Ni3TeO6 [#146]
functional: LAK
remark: in its own antiferromagnetic order
net spin moment: 0.00 μ_B/atom